DFT results

- hexagonal aluminum nitride (AlN) in P6₃mc, deformation-type intrinsic stacking fault (I2) on (0001), biaxially compressed by 2% in the plane: r2SCAN meta-GGA (remark: not checked against measurements) fault energy 158 mJ/m²
- OH/H-terminated Si(100)-(2×1) (one of each per dimer, all OH on the same side of the dimer row), band of the bend of SiH bonded to three Si (2 modes per cell) at the reacting site before the step O-H* + HfCl4 → O-HfCl3* + HCl, computational cell 1.2 nm² in area: r²SCAN+rVV10 harmonic wavenumber (intensity-weighted mean) 616 cm-1, harmonic wavenumber with D in place of H 457 cm-1
- hydroxylated monoclinic HfO2(-111), with 2.3 terminal OH and 2.3 bridging OH per nm², band of the torsion of OH bonded to Hf (mixed with the motion of the slab's own bonds; one mode per cell) at the reacting site before the step O-H* + WF6 → O-WF5* + HF, 1.3 nm² cell: rev-vdW-DF2 (remark: such values missed their lab check in r2SCAN+rVV10; less sure, as it couples to atoms that were held) harmonic wavenumber 544 cm-1
- 2H-WS2 (P63/mmc) with As on 1% of the S sites (3.7×10²⁰ cm⁻³), bulk layered crystal, periodic array of neutral dopants, at the undoped r2SCAN+rVV10 lattice, no spin-orbit coupling: r²SCAN on r²SCAN+rVV10 geometries (remark: not checked against measurements) dopant scattering potential for holes (rms matrix element times cell volume, between states 0.46 Å⁻¹ apart and 0.34 eV from the band edge) 93 eV Å³
- bimolecular gas-phase insertion step SiH₂ + Si(CH₃)₄ → CH₃SiH₂Si(CH₃)₂CH₃: ωB97X-D3(BJ) reaction entropy at 298 K and 1 bar -130.3 J/(mol K), zero-point contribution to the reaction enthalpy 15.7 kJ/mol
- non-crystalline In–Ga–Zn oxide with [In]:[Ga]:[Zn] = 5:1:3, O atom (neighbours In at 2.07 Å (which has 5 O), In at 2.09 Å (6 O), In at 2.20 Å (6 O); 3.6 Å from the defect) at an O vacancy (charge 0; the missing O was bonded to 2 In, 1 Ga and 1 Zn; nearest metals In at 1.6 Å, In at 2.0 Å, Zn at 2.5 Å, Ga at 2.8 Å and Zn at 3.6 Å), broadening of 1 eV, energy axis shifted so the ZnO peak matches experiment: r²SCAN with a full core hole (remark: such values missed their lab check; a learned potential made the glass) onset of the O K-edge absorption (where the cross-section reaches 0.25 Mb) 531.30 eV, centroid of the O K-edge absorption (over 528 to 548 eV) 537.97 eV, peak energy of the O K-edge absorption (1st of 3 peaks) 533.4 eV, peak energy of the O K-edge absorption (2nd of 3 peaks) 537.5 eV, peak energy of the O K-edge absorption (3rd of 3 peaks) 545.7 eV
- zinc-blende silicon carbide, point defect Ru_Si, neutral charge state: r²SCAN + T-matrix and Boltzmann transport (remark: this method missed its lab check; may not be converged in the phonon mesh; rough, as it's largely extrapolated to long waves) lattice thermal conductivity at 300 K (1e21 defects/cm³) 80.8 W/(m K)
- gas-phase dissociative electron attachment e⁻ + AlH(NEtMe2) → AlH⁻ + NEtMe2: B2GP-PLYP-D3(BJ)//ωB97X-D3(BJ) (remark: not checked against measurements) thermochemical threshold energy at 0 K 0.62 eV